Calculated properties

Q: What does HSE06+D3 give for solid hydrogen peroxide (HO) (remark: doubtful: two programs disagree under rVV10)?
A: The cell parameter a is 4.033 Å.
Measurements on it find a = 4.06, c = 8 Å (tetragonal, below -0.9 C).

Task: estimate the r²SCAN result for Ta2SiP3 (P-4m2, no. 115).
Answer: ρ_0λ along c 63.36 10⁻¹⁶ Ω m²

Q: What does SCAN give for BGa2As2Sb (P3m1, no. 156)?
A: The electron effective mass is 0.19 mₑ.

Q: What does PET-MAD-S 1.6 (machine-learned potential) give for Hg3CdSe2Te2 (R3m, no. 160) (remark: without LO-TO splitting)?
A: The highest optical phonon frequency at Γ is 165 1/cm.

Task: estimate the DFT-LDA result for K5AuBr4 (C2/m) (remark: doubtful: it includes the strain energy of another functional's geometry).
Answer: formation energy from the elements -1.57 eV atom⁻¹

Q: What does GGA-PBEsol give for SrMg2Ti2O7 (Imm2) (-1% uniaxial strain along [100])?
A: The lowest q = 0 optical phonon frequency ν_opt (minus sign if imaginary) is -70.54 1/cm, the ⟨ε_∞⟩ is 4.977 and the long-wavelength index of refraction (isotropic average) is 2.231.

Task: estimate the r²SCAN result for HfPtSi (P-62m).
Answer: lowest q = 0 optical phonon frequency ν_opt (minus sign if imaginary) 57.66 1/cm

Q: What does PET-OMat-S (machine-learned potential) give for Cs3Cu3As2 (R-3m)?
A: The elastic stiffness coefficient c44 is 6.32 GPa, the highest zone-center phonon frequency of the computed cell is 269.5 1/cm, the ν (Hill average) is 0.384, the longitudinal sound speed in the polycrystalline material is 2.284 km/s, the aggregate shear-wave velocity V_S is 0.992 km/s and the Debye temperature from elastic constants is 105.9 K.

Q: What does GFN1-xTB (tight binding) give for Ga2AlP3 (P3m1) (remark: without LO-TO splitting)?
A: The highest optical phonon frequency at Γ is 398 1/cm.

Task: estimate the HSE result for Cu2HfAs2 (P-3m1, no. 164).
Answer: average volume per atom 17.2 Å³ per atom

Q: What does WC give for TaCo2Ni (P4/mmm, no. 123)?
A: The density of states N(E) averaged over approximately E_F ± 0.2 eV is 0.635 states/eV per atom, the mean Fermi speed is 2.361 10⁵ m/s, the spin polarization near the Fermi level is -51.91 % and the largest atomic spin magnetic moment is 0.395 μ_B.

Task: estimate the HSE result for V6RhGa (Pm-3, no. 200).
Answer: bulk modulus B 220 GPa

Task: estimate the r²SCAN result for BaAg2SnS2Se2 (C2, no. 5).
Answer: average volume per atom 27.0 Å³ per atom

Q: What does GAM give for Li2TlSbBr6 (R-3, no. 148)?
A: The theoretical electronic band gap is 2.48 eV.

Q: What does SevenNet-l3i5 (machine-learned potential) give for AlAsO4 (Cmmm, no. 65) (remark: without LO-TO splitting)?
A: The highest optical phonon frequency at Γ is 792 1/cm.

Q: What does mBJ give for SrHgC2O6 (R-3)?
A: The theoretical minimum direct energy gap is 4.672 eV.

Q: What does PBEsol on HSE06 bands + spin-orbit coupling give for CaMgS2 (P4/mmm, no. 123)?
A: The electron mobility averaged over all directions at room temperature is 71.13 cm²/(V s), the basal-plane electron mobility at room temperature is 67.13 cm²/(V s) and the c-axis electron mobility at room temperature is 79.14 cm²/(V s).

Task: estimate the HSE result for HgSiS (Pmn21, no. 31) (remark: doubtful: it relaxed to a cell whose proportions differ from the given one's by over 8%).
Answer: formation energy from the elements -0.03 eV atom⁻¹

Q: What does r²SCAN give for NiPd2Sn (P4/mmm, no. 123)?
A: The longitudinal sound speed in the polycrystalline material is 4.942 km/s, the aggregate shear-wave velocity V_S is 2.516 km/s and the Debye temperature from elastic constants is 340.3 K.

Q: What does GGA-PBEsol give for cubic spinel CdIn2O4 (+0.5% axial strain in the [001] direction) (remark: without LO-TO splitting)?
A: The highest optical phonon frequency at Γ is 580 1/cm.

Q: What does GGA-PBEsol give for Mg2Hg2Se3Te (P3m1, no. 156) (+2% (0001) biaxial strain, out-of-plane dimension fixed)?
A: The energy relative to the unstrained structure is 7.206 meV/atom and the mean biaxial stress (tension positive) is 1.904 GPa.

Task: estimate the mBEEF result for Zr2NiIn (P4/mmm, no. 123).
Answer: average volume per atom 18.8 Å³ per atom

Task: estimate the CAM-B3LYP result for Ag2ScBO4 (I-4, no. 82) (sheared by +2.4% between the [100] and [001] axes).
Answer: theoretical electronic band gap 5.55 eV

Q: What does PET-OMAD-S (machine-learned potential) give for In2B2NSb3 (P3m1, no. 156)?
A: The lowest q = 0 optical phonon frequency ν_opt (minus sign if imaginary) is 29.06 1/cm.